{"formula": "YbFe2", "sg": "P63/mmc", "xc": "r²SCAN", "E_form [eV atom⁻¹]": 0.1}
{"formula": "Pd8Pt2Ga", "sg": "C2/m", "xc": "r²SCAN", "remark": "metallic, and in good metals electrons carry most of the heat", "electron thermal conductivity ke at 300 K (WF law) [W/m-K]": 31, "K/μ": 3.92, "P-wave velocity VP [km/s]": 4.47, "transverse elastic wave velocity vt [km/s]": 1.95, "average speed of sound [km/s]": 2.20, "Debye temperature θD [K]": 267, "minimum lattice thermal conductivity [W/m-K]": 0.77}